{"compound": "Co6NbTi5(010)", "space_group": "Immm", "system": "9.7 Å thin film", "method": "HSE06", "DOS within ~0.2 eV of E_F [states/eV per atom]": 0.453}
{"compound": "MoNb5W4(110)", "space_group": "P4/mmm", "system": "9.1 Å thin film", "method": "PBEsol", "remark": "doubtful", "DOS within ~0.2 eV of E_F [states/eV per atom]": 0.812}
{"compound": "Sc3PdNi2", "space_group": "P4/mmm", "system": "(101) surface, 12.0 Å film", "method": "PBEsol", "DOS within ~0.2 eV of E_F [states/eV per atom]": 0.741}
{"compound": "Al12Ni(001)", "space_group": "Im-3", "system": "3.7 Å thin film", "method": "r2SCAN", "DOS within ~0.2 eV of E_F [states/eV per atom]": 0.358}
{"compound": "AgAuInY(110)", "space_group": "F-43m", "system": "4.9 Å thin film", "method": "r2SCAN", "DOS within ~0.2 eV of E_F [states/eV per atom]": 0.532}
{"compound": "CrMgO3", "space_group": "R-3", "method": "r2SCAN", "DOS within ~0.2 eV of E_F [states/eV per atom]": 0.459, "spin polarization around the Fermi energy [%]": 100, "highest spin magnetic moment among all atomic sites [μ_B]": 1.886}
{"compound": "AlB2-type B2Mg", "space_group": "P6/mmm", "method": "HSEsol", "DOS within ~0.2 eV of E_F [states/eV per atom]": 0.197, "mean Fermi velocity ⟨v_F⟩ [10⁵ m/s]": 9.363}
{"compound": "Mo4TaTi(010)", "space_group": "Cmmm", "system": "4.8 Å thin film", "method": "r2SCAN", "remark": "doubtful", "DOS within ~0.2 eV of E_F [states/eV per atom]": 1.844}